DFT results

Q: What does HSE06 hybrid DFT give for a MgPb₂Sn₂Se₅(100) slab (Imm2, #44) (film 8.3 angstroms in thickness)?
A: The mean distance to the nearest neighbour is 2.714 Å, the distance between the film's outermost nuclei is 6.568 Å and the shortest distance between two atoms is 2.509 Å.

Q: What does r2SCAN meta-GGA give for platinum substituting for cobalt in SrCoRuGe₂ (I4̄m2, #119) (1 out of 5)?
A: The lattice constant a is 4.165 Å, the lattice constant c is 10.71 Å, the mean distance from the doped site to its 4 nearest neighbours is 2.515 Å and the change in volume per atom is 0.996 %.

Task: estimate the revPBE0 result for strontium substituting for lanthanum (6-fold site) in La₃NbO₇ (C222₁, #20) (x_Sr = 16.7%).
Answer: calculated gap between filled and empty levels 0.000 eV, net spin moment of the cell 1 μB and largest spin moment on one atom 0.301 μB

Q: What does r2SCAN meta-GGA give for a K₂PdS₂(100) slab (Pbam, #55) (film 13.6 angstroms in thickness)?
A: The surface energy is 0.58 J/m2.

Q: What does BLYP give for a Zn₂Ga₂Al₃(100) slab (C2/m, #12) (film 5.7 angstroms in thickness) (remark: doubtful: it includes the strain energy of another functional's geometry)?
A: The surface energy is 0.22 J/m2.

Task: estimate the r2SCAN meta-GGA result for Hg₂ZnSTe₂ (Cm, #8).
Answer: energy of formation -0.31 eV/atom

Task: estimate the r2SCAN+SOC result for Ga substituting for Si (site 7 of 7) in Sn8Si7C (P1) (1 in 14).
Answer: density of states within about 0.4 eV of the Fermi level 0.129 states/eV per atom

Task: estimate the PET-OMAD-S (machine-learned potential) result for a neutral antimony vacancy (next to 2 Al and 2 In) in ordered In₀.₆Al₀.₄As₀.₂Sb₀.₈ (C2, #5) (30-atom simulation cell, with respect to the elemental phases).
Answer: defect formation energy 2.57 eV

Task: estimate the HSE06 hybrid DFT result for the (010) surface of Cs2GeSeTe (P21/m) (8.8 Å film).
Answer: electron affinity 1.99 eV

Q: What does r2SCAN meta-GGA give for indium substituting for tin (site 1 of 2) in Ba₄Sn₃O₁₀ (I4/mmm, #139) (1 out of 6)?
A: The lattice constant a is 4.164 Å, the lattice constant c is 29.95 Å, the mean distance from the doped site to its 6 nearest neighbours is 2.140 Å and the change in volume per atom is 1.429 %.

Q: What does r2SCAN meta-GGA give for arsenic substituting for tellurium (site 1 of 7) in HgZn₆Te₇ (P1, #1) (1 out of 14)?
A: The substitution energy is 1.00 eV.

Task: estimate the HISS result for a neutral lanthanum vacancy in LaYP₂ (R3̄m, #166) (28 atoms/cell).
Answer: density of states within about 0.4 eV of the Fermi level 0.323 states/eV per atom

Q: What does r2SCAN meta-GGA give for a K₃WS₄(001) slab (I4̄3m, #217) (film 11.4 angstroms in thickness) (remark: doubtful)?
A: The density of states within about 0.2 eV of the Fermi level is 0.779 states/eV per atom.

Task: estimate the vdW-DF-cx result for La substituting for Ba in Ba6Pt2Au (P-31m) (1 in 18).
Answer: density of states within about 0.4 eV of the Fermi level 0.579 states/eV per atom

Task: estimate the HSE06 hybrid DFT result for a thin film exposing the (110) face of GdPtSi (thickness ≈ 7 Å, Pd substituted for the outermost Pt).
Answer: net moment 2.43 μB/atom

Task: estimate the r2SCAN meta-GGA result for Pb₂AsI (R3m, #160).
Answer: lattice constant a 4.376 Å and lattice constant c 24.55 Å

Q: What does MS1 give for a CuZn₃Ga(100) slab (Cmcm, #63) (film 4.3 angstroms in thickness) (remark: doubtful: it includes the strain energy of another functional's geometry)?
A: The surface energy is 0.91 J/m2.

Q: What does HSE12 give for the (110) surface of Mn2FeGa (Fm-3m) (8.2 Å film)?
A: The net moment is 2.66 μB/atom.

Q: What does r2SCAN meta-GGA give for SrCaAg3 (Cmcm)?
A: The volume is 26.8 Å³/atom.

Q: What does DFT-LDA give for Au2In2BiSb (P-4m2)?
A: The density of states within about 0.4 eV of the Fermi level is 0.405 states/eV per atom.

Q: What does PBEsol+DMFT give for HfNiAl₅ (P4/mmm, #123)?
A: The calculated band gap is 0.00 eV.

Q: What does PET-OMat-S (machine-learned potential) give for ordered Ta₀.₇₅Nb₀.₂₅W (I4mm, #107)?
A: The shear modulus (Hill average) is 73.61 GPa, the Young's modulus (Hill average) is 199.5 GPa, the highest zone-centre vibration of the computed cell is 217.7 cm⁻¹, the energy of mixing from NbW and TaW in the P4/nmm structure is 0.370 meV/atom, the Poisson's ratio (Hill average) is 0.355 and the longitudinal speed of sound in a polycrystal is 4.442 km/s.

Q: What does GGA-PBEsol give for CrFe₁₇Ga₆ (C2, #5) (remark: doubtful)?
A: The density of states within about 0.4 eV of the Fermi level is 0.834 states/eV per atom, the spin polarisation near the Fermi level is -8.84 % and the largest spin moment on one atom is 2.184 μB.

Q: What does GGA-PBEsol give for a LaNiCuGa(112̄0) slab (R3m, #160) (film 10.5 angstroms in thickness)?
A: The surface energy is 1.36 J/m2.